Simulation summary

Ge<sub>2</sub>TiSnO<sub>6</sub> (space group P4mm) | MACE-MPA-0 (machine-learned potential) | cell volume per atom: 14 Å3/atom
B2 HfIr (space group Pm-3m) | LDA (VWN) | theoretical bandgap: 0.0 eV
CdHgTe<sub>2</sub> (space group R3m), ε_[0001] = +1.5%, uniaxial | DFT-PBEsol | cell volume per atom: 34 Å3/atom
TaNbCo<sub>4</sub> (space group R-3m), ε_[1-100] = -1%, uniaxial | PET-OMat-S (machine-learned potential) | strain energy per atom: 1.245 meV atom⁻¹ | uniaxial stress (+ tensile, − compressive): -3.151 GPa
Cd5S2SeTe2 (space group R3m), -1.5% uniaxial strain along [0001] | DFT-r2SCAN | strain energy per atom: 1.232 meV atom⁻¹ | uniaxial stress (+ tensile, − compressive): -0.876 GPa
TiIrCo<sub>2</sub>Si<sub>4</sub> (space group Pm), under an applied pressure of 16 GPa | DFT-PBEsol | unit-cell edge length a: 4.985 Å | unit cell dimension b: 3.615 Å | unit cell dimension c: 5.575 Å | mass per unit volume: 8.460 g/cc | mean nearest-neighbour (NN) spacing: 2.363 Å | smallest first-neighbour distance of titanium: 2.440 Å
MgCrPCl (space group R3m) | PBE+D3(BJ) | ΔH<sub>f</sub>: -0.7 eV atom⁻¹
TaWC<sub>2</sub> (space group R-3m), ε_[0001] = +2.4%, uniaxial | PET-OMat-S (machine-learned potential) | cell volume per atom: 11 Å3/atom
TiAlNb<sub>5</sub>Ru<sub>7</sub> (space group Amm2), ε_[010] = +2%, uniaxial | DFT-PBE (remark: doubtful: the average over energy may be far from the value at the Fermi level itself, and can even change the other way) | DOS near E<sub>F</sub> (about ±0.4 eV): 0.766 states/eV per atom
Er<sub>6</sub>Fe<sub>16</sub>Ge<sub>7</sub> (space group Fm-3m) | DFT-PBE | ΔH<sub>f</sub>: -0.3 eV atom⁻¹
C15 ZrFe<sub>2</sub> (space group Fd-3m) | DFT-r2SCAN | magnetic moment: 1.2 μB/atom; vs lab value: saturation moment per atom = 1.04 μB (cubic Laves, polycrystal, 4.2 K, saturation magnetization)
4H-SiC, ε = +2.4% along [1-100], all other strain components zero | DFT (LDA) | directionally averaged hole effective mass (harmonic mean): 0.595 m_0; vs lab value: unstrained SiC (4H, P63mc): hole mass = 1 m_e (300 K)